When the reaction H2O(g) → OH* + H* (dissociative adsorption; OH goes to the Al rest atom and H to the Al adatom) at an adatom and the nearest rest atom (bare Al and bare Al) on clean (0001) face of AlN in the (2×2) aluminum-adatom phase (simulation cell of area 1.00 nm²) is calculated with r²SCAN+rVV10 (remark: this method missed its lab check on barriers), the energy barrier relative to the adsorbed reactants is 0.32 eV, the relative energy of the TS (separated reactants = 0) is -1.55 eV and the backward energy barrier is 1.22 eV. We ran LAK on r²SCAN geometries on an In atom (bonded to 5 O; 2.70 Å from the defect) at interstitial H (charge +1; as a hydroxyl; nearest metals In at 2.4 Å, Ga at 2.6 Å, In at 2.7 Å, In at 2.9 Å and Ga at 3.2 Å) in amorphous indium gallium oxide with an atomic In:Ga ratio of 3:1 (remark: such values missed their lab check, which had only other elements; a learned potential made the glass) and found that its indium-115 quadrupolar coupling C_Q is -350 MHz. We ran r²SCAN on r²SCAN+rVV10 geometries on a Cl atom (bonded to Hf, and to Zr of the surface; one of 2 alike) of intact adsorbed HfCl4 on bare m-ZrO₂(1̄11) surface (adsorbate coverage of 0.75 per nm²) (remark: partly dissociated, with a bond stretched by over 18%) and found that its Bader charge on Cl in the ground state is -0.69 e, its atoms-in-molecules (AIM) charge on Cl with the core vacancy present and its charge counted is 0.04 e, its change in adsorbate Bader electron population from the ground state to the core-hole state (overestimates electron transfer) is 0.22 and its highest minus lowest initial-state Cl 2p3/2 core-level shift (CLS) among like atoms is 0.33 eV. We ran ωB97M-V//ωB97X-D3(BJ) on gaseous Al(allyl) (name: (allyl)aluminium) (remark: not checked against measurements) and found that its vertical ionization energy is 8.16 eV and its adiabatic IE with rearrangement upon ionization is 7.52 eV. When the intermediate species in In–N bond rupture via HBr attack on In(OH)₂(H₂O)-NH₂ (a molecular model of InN) in aqueous medium (3 further explicit waters, etchant at 1 mol/L, its parts already together, a path on which the metal first binds the new group; at this point: with the bond whole and a new group other than water on the metal) is calculated with ωB97M-V/SMD//B3LYP-D4, the In(central)–N(leaving) Wiberg index is 0.37, the IAO net charge q(In) of the central atom is 1.43 e, the intrinsic atomic orbital (IAO) charge of the departing nitrogen is -0.81 e and the Wiberg bond order of the new In–Br bond is 0.66. We ran r²SCAN+rVV10 on wurtzite Ga₀.₇₅Sc₀.₂₅N with 16.7% In on the cation sublattice (0 GPa, Ga₂₈Sc₁₂In₈N₄₈ quasirandom supercell, single configuration) and found that its average Bader charge of Ga is 1.64 e, its average Bader charge of In is 1.55 e, its average Bader charge of Sc is 1.90 e and its average Bader charge of N is -1.69 e. We ran PBEsol ΔSCF on r²SCAN+rVV10 geometries on an N atom (in C4H12NSi; bonded to 2 C and Si, and to Al of the surface) of the adsorbed product of the step SiMe2(NMe2)2 → SiMe2(NMe2)* + NMe2* on bare α-Al2O3(0001) (coverage 0.73 per nm²) (remark: not checked against measurements; the product may have lower forms) and found that its N 1s CLS (ref.: N bonded to 2 C and 1 Si in BDMADMS gas) is 0.94 eV. When a SrTiO₃–SrZrO₃ perovskite superlattice with (110) orientation (1 and 1 cation planes in turn, stress-free, space group P21, pseudocubic axes a ≤ b, single domain at 0 K and fixed strain) is calculated with r²SCAN+rVV10 with PBEsol's Born charges and ε∞ (remark: this method missed its lab check; the cell is polar, so this may be a frozen ferroelectric's response; omits the quantum motion that keeps real SrTiO3 non-polar), the smallest principal component of the static permittivity tensor is 26.1, the intermediate principal value of the static permittivity tensor is 44.2 and the largest principal component of the total (electronic + ionic) static dielectric tensor is 58.4. We ran LDA on r²SCAN geometries on slip by 1/2[110] on (001) in Cu3Pd (space group Pm-3m) (between atomic planes 1.84 Å apart) (remark: not checked against measurements) and found that its unstable stacking fault energy γ_usf with relaxation only normal to the slip plane is 927 mJ/m² and its GSFE at full slip (normal relaxation only) is -47.0 mJ/m². We ran CCSD(T)//ωB97X-D3(BJ) on free-electron attachment to gas-phase Ru(OH) producing the atomic ruthenium anion and neutral OH (remark: not checked against measurements; an atom's spin-orbit lowering may be too small) and found that its thermodynamic energy threshold E_thr at 0 K is 2.23 eV. We ran r2SCAN on H interstitial in amorphous InGaZnO₄ (cooling rate 3 K/ps) (model 3 (168 atoms/cell)) (remark: a learned potential made the glass; not checked against measurements) and found that its mean energy over all O sites relative to the most stable form found, charge +1 is 0.69 eV and its standard deviation of the O-site energies, all sites, +1 charge state is 0.41 eV. When CH₃O* → CH₃* + O* on the Si-terminated Mo₃Si(110) surface is calculated with harmonic transition-state theory on RPBE//rev-vdW-DF2, the log10 of the forward rate constant in s⁻¹ at 200 °C is -4.3, the log10 of the forward rate constant in s⁻¹ at 300 °C is -1.2, the log10 of the forward rate constant in s⁻¹ at 400 °C is 1.0 and the log10 of the reverse rate coefficient in s⁻¹ per surface site at 300 °C, for unit coverages of the reacting species is -6.6. When C at a vacancy trap on the Si sublattice of RuSi (space group No. 221) (C coordination: 1 Si + 4 Ru) is calculated with PBEsol on rescaled r²SCAN geometries (remark: not checked against measurements), the vacancy trapping energy of interstitial carbon neglecting zero-point energy (positive when trapping is favorable) is 0.98 eV and the zero-point-corrected vacancy binding energy E_bind of interstitial C (ZPE from r2SCAN, positive when binding is favorable) is 0.99 eV. When (cyclopentadienyl)tris(dimethylamido)hafnium adsorbed on NH₂/OH/NH-terminated amorphous Si₂N₂O (1.7, 3.4 and 3.4 groups/nm², respectively) (lateral cell area 1.18 nm², under 10 Pa of gas) is calculated with transition-state theory on optB88-vdW//r²SCAN+rVV10 (remark: not checked against measurements; one patch of a glass that a learned potential made; the slab has a lower form), the log10 θ_eq of the intact molecule at 250 °C, neglecting reactions is -5.3. When Ca-doped, O-deficient anatase TiO₂ (1 Ca_Ti + 1 V_O in 16 f.u.) (lowest-energy configuration found, zero stress, space group Pm) is calculated with DD-PBE0 on r²SCAN+rVV10 geometries (remark: not checked against measurements; functionals give different space groups), the theoretical band gap is 3.70 eV. When Oᵢ in cubic O₃Y₂ (space group No. 206) (charge -1, spin 1/2, about C1 symmetry, nucleus: Y with 6 O at 2.24 to 2.32 Å, 3.96 Å from the atom with the most spin) is calculated with DD-PBE0 on HSE06 geometries (remark: this charge is never the stable one), the site spin magnetisation (Voronoi-cell integration) is 0.001 electrons.